{"formula": "zinc-blende ZnS", "sg": "F-43m", "xc": "PET-OMat-S (machine-learned potential)", "energy relative to the P63mc (form 1) structure [meV/atom]": -0.23}
{"formula": "2H-SiC", "sg": "P63mc", "case": "started as wurtzite", "xc": "GFN1-xTB (tight binding)", "energy relative to the P63mc (form 1) structure [meV/atom]": 30.19}